Calculated properties

When O_As in GaAs (gallium arsenide) (charge 0, spin 1/2, about C3v symmetry, nucleus: As with 4 Ga at 2.45 to 2.48 Å, 8.33 Å from the atom with the most spin, mean of 6 alike) is calculated with r2SCAN on HSE06 geometries (remark: this charge is never the stable one; the isotropic part lacks core polarization; in a test radical the isotropic part was over 25% off the all-electron value), the isotropic hyperfine coupling to arsenic-75 is 7.89 MHz and the ⁷⁵As dipolar hyperfine coupling A_dip (A∥ = A_iso + 2A_dip) is 0.77 MHz.